Computed values

RPBE ΔSCF on r2SCAN+rVV10 geometries predicts that a surface W atom (bonded to 10 W, and to C and Al of the adsorbate; 0.1 Å above the adsorbate-free surface's top heavy atom; one of 2 alike) beside intact adsorbed AlEt3 on clean W(110) (adsorption density 0.88 nm⁻²) (remark: its lab check passed, but had no case like this; at best metastable, as a reacted form is lower) has a W 4f7/2 core-level binding energy (CLBE, Fermi-level reference, aligned to one measured peak) of 31.12 eV and a W 4f7/2 CLS relative to the substrate component of -0.27 eV.